First-principles data

Within r²SCAN, Zn at the Mo/TaN coincidence phase boundary, (110) plane of Mo against the Ta-terminated (0001) plane of WC-type TaN (solute at its lowest-energy site, one per 1.05 nm², with TaN strained 1.4% and -0.7% to fit a 15:14 surface-cell match at 0.4° rotation) (remark: an idealized interface, with no sites tried inside the TaN) is found to have a shortest Zn-Mo distance from the solute of 2.70 Å, a shortest Zn-Ta distance from the solute of 2.74 Å, a Bader charge of the Zn solute of -0.26 e and a Voronoi volume of the Zn solute of 16.3 Å³.
A recoiling B atom in BN (hexagonal BN structure, bonded to 3 N, 192-atom cell at 0 K, at r2SCAN+rVV10's lattice, kicked along [1 -0.49 -0.51 -0.02], 31° from pointing at a bonded neighbour, on a line that passes 0.1 Å from the B atom 2.5 Å ahead, one trajectory after a recoil of 67.5 eV) was studied in r2SCAN molecular dynamics, where its kinetic energy of the struck atom (at 258.15 fs) equals 0.11 eV.
the aqueous reaction S(O)2(OH)(OOH) + H15FOSi10 (SMILES O[Si]1(F)[SiH]2[SiH2][SiH]3[SiH2][SiH]([SiH2]2)[SiH2][SiH]1[SiH2]3) → H2SO4 + H15FO2Si10 (SMILES O[Si]1(F)O[SiH]2[SiH2][SiH]3[SiH2][SiH]([SiH2]2)[SiH2][SiH]1[SiH2]3) (undissociated molecules at 1 mol/L in pure water, no explicit solvent) was studied in r2SCAN-D4/SMD//B3LYP-D4 (remark: checked against only a few measurements), where its Gibbs energy of reaction at 25 °C equals -522.8 kJ/mol.
An O atom (of a hydroxyl; neighbours Ga at 2.02 Å (which has 4 O), Zn at 2.03 Å (4 O), Zn at 2.24 Å (5 O); H at 0.970 Å; 0.97 Å from the defect) at an O vacancy holding two H (charge +2; as one H on metal and a hydroxyl; the missing O was bonded to 1 Ga and 3 Zn; nearest metals Ga at 1.7 Å, Zn at 2.3 Å, Zn at 2.8 Å, Zn at 3.0 Å and Zn at 3.4 Å) in Ga-Zn-O in the amorphous phase (Ga:Zn at. ratio 1:2) was studied in LAK on r2SCAN geometries (remark: such values missed their lab check; a learned potential made the glass), where its quadrupole coupling C_Q of ¹⁷O equals -6.08 MHz and its field-gradient asymmetry η equals 0.32.
the reaction NH3* → NH2* + H* on Ru(10-15) precovered with 1.8 PhEt per nm² (1.69 nm² cell, PhEt: ethylbenzene) was studied in rev-vdW-DF2 (remark: this method missed its lab check on clean surfaces' barriers; the clean surface's cell may differ in width), where its energy of the transition state less that on the clean surface, both relative to the gas equals 0.60 eV.
Within r²SCAN, an O atom (bonded to 3 In at 2.04 to 2.15 Å) in In-Zn-O in the amorphous phase (In:Zn at. ratio 2:1) (non-defective cell, melt-quench realization 6) (remark: such values missed their lab check; a learned potential made the glass) is found to have a quadrupole coupling C_Q of ¹⁷O of 6.01 MHz and a field-gradient asymmetry η of 0.63.
The Na-Na pair (Na(Mg)–Na(Mg)) in MgO (charge 0, spin 1, about D2h symmetry, nucleus: Mg with 6 O at 2.07 to 2.19 Å, 2.19 Å from the atom with the most spin, mean of 4 alike) was studied in HSE06 (remark: HSE06, which gave the structure, may spread the hole too far), where its quadrupole coupling eQVzz/h of ²⁵Mg equals 4.02 MHz, its field-gradient asymmetry η equals 0.18, its net spin on the atom (in its Voronoi cell) equals -0.005 electrons, its net s spin on the atom (in its PAW sphere) equals -0.001 electrons and its net p spin on the atom (in its PAW sphere) equals -0.001 electrons.
a silicon vacancy (V_Si) in the vicinity of the Si(001)-Al2O3 interface (3.0 Å into the Si from interface 2, the lower (001) face of Si against Al2O3, at a site bonded to 4 Si, Fermi level at the VBM of Si, against Si) was studied in HSE06 (remark: one site in one model; a nearby site is lower; a lower state of another sort isn't counted; not checked against measurements), where its formation energy (charge +1) equals 4.28 eV.
the reaction Cu(cod)* → Cu(cyclo[CH2CH2CHCHCH2CHCHCH])* + H* on Al/Cu-terminated θ-CuAl2(101) (cod: 1,5-cyclooctadiene) was studied in harmonic transition-state theory on optB88-vdW//rev-vdW-DF2 (remark: the same calculation in rev-vdW-DF2 missed its lab check on barriers), where its log10 of the forward rate constant in s⁻¹ (200 °C) equals 3.4, its log10 of the forward rate constant in s⁻¹ (300 °C) equals 4.8, its log10 of the forward rate constant in s⁻¹ (400 °C) equals 5.9 and its log10 of the backward rate constant in s⁻¹ (300 °C, per site at unit coverages) equals 4.7.
Within r²SCAN, an In atom (bonded to 6 O; 3.99 Å from the defect) at an O vacancy holding one H (charge -1; as H on metal; the missing O was bonded to 2 In and 2 Zn; nearest metals Zn at 1.8 Å, In at 1.9 Å, In at 1.9 Å, Zn at 2.5 Å and Zn at 3.1 Å) in amorphous indium gallium zinc oxide with an atomic ratio of In:Ga:Zn = 5:1:6 (remark: such values missed their lab check, which had only other elements; a learned potential made the glass; the structure isn't a minimum in HSE06; metals trap two of the electrons, and in HSE06 such forms are almost never as stable as charge +1) is found to have a quadrupole coupling C_Q of ¹¹⁵In of -147 MHz and a field-gradient asymmetry η of 0.53.
Within HSE06 on r2SCAN geometries, an O atom (bonded to 2 Ga and 1 Zn; 3.59 Å from the defect) at interstitial H (charge +1; as a hydroxyl; nearest metals Ga at 2.3 Å, Ga at 2.5 Å, Zn at 2.6 Å, Ga at 2.6 Å and Zn at 3.1 Å) in Ga-Zn-O in the amorphous phase (Ga:Zn at. ratio 5:1) (remark: such values missed their lab check; a learned potential made the glass) is found to have a quadrupole coupling C_Q of ¹⁷O of 5.89 MHz.
The reaction Si-CH3 + HBr → Si-Br + CH4 of one molecule with one Si-CH3 bond in organosilicate glass (SiCOH) with one methyl group to each Si (modelled as Si22C22O33H66) (at one 1.84 Å bond picked for a low transition state, with the attacked Si bonded to 3 O and 1 C, and the leaving C to 3 H and 1 Si at angles of 111°, 111° and 112° to the bond) was studied in r2SCAN+rVV10 (remark: this method missed its lab check on reaction energies; the glass is a bond-switching model), where its reaction energy (from the free gas and the empty glass, with the by-product removed to the gas, negative if favourable) equals -0.98 eV.
An ordered monolayer of the sulfonic acid C8H18O3S (R-SO3H → RSO3* + ½ H2, R = octyl) on bare Ag(111) surface (3.47 molecules/nm², 1 per cell) was studied in r2SCAN+rVV10 on rev-vdW-DF2 geometries (remark: this kind of calculation missed its lab check; such changes were mostly too negative), where its change in work function on coating equals -0.79 eV.
Within r²SCAN, antipolar o-HfO2 (Pbca) with 12.5% Gd cation substitution compensated by 3.12% vacancies on the O sublattice (εxx = εyy = -2% referred to the polar phase's (111) plane, this phase's own lowest-energy orientation, one SQS realization, Hf28Gd4O62) (remark: not checked against measurements) is found to have a shortest edge of the pseudocubic cell of 5.060 Å, a middle edge of the pseudocubic cell of 5.106 Å and a longest edge of the pseudocubic cell of 5.205 Å.
diffusion of the Si self-interstitial along the coincidence interface of tetragonal MoSi2(110) with bcc Ta(110) (3:7 coincidence cell, rotation angle 24.7°, Ta strained by 1.4% and -3.1%) was studied in PBEsol (remark: the same calculation in r2SCAN missed its lab check; an idealized interface), where its segregation energy from the same defect in bulk MoSi2 (negative if bound) equals -3.25 eV.
the transition state of the gas-phase protolysis InCp + PH3 → In(PH2) + CpH (on the singlet potential energy surface) was studied in ωB97X-D3(BJ), where its In-C distance (breaking bond) equals 2.98 Å, its In-C Mayer bond order (breaking bond) equals 0.45, its H-P distance (breaking bond) equals 1.71 Å, its H-P Mayer bond order (breaking bond) equals 0.47, its In-P distance (forming bond) equals 2.64 Å and its In-P Mayer bond order (forming bond) equals 0.66.